Hf9SeS17 in No. 160 was studied in HSE06+D3, where its a-axis length equals 10.87 Å and its length of lattice vector c equals 18.18 Å.

Rb3K2AgSb2 in No. 166 was studied in MACE-MPA-0 (machine-learned potential) (remark: without LO-TO splitting), where its highest Γ-point phonon frequency equals 180 1/cm.

a MgYSn2(100) slab in No. 139 (film thickness 6.8 Å) was studied in LDA (remark: doubtful: it includes the strain energy of another functional's geometry), where its surface formation energy equals 0.95 J/m^2.

Within optB88-vdW, a (001) film of ZrAuAl2 (about 13 Å thick (on the ordered crystal's own axes), with In for the outermost Al) is found to have a DOS within ~0.2 eV of EF of 0.704 states/eV per atom.